Computed values

r2SCAN+rVV10 gives Cd2Hg2S3Se [R3m] a formation enthalpy of -0.52 eV atom⁻¹.
r2SCAN+D3(BJ) predicts that In4Ga4S3Se5 [P3m1] (remark: doubtful: it includes the strain energy of another functional's geometry) has a formation enthalpy of -0.69 eV atom⁻¹.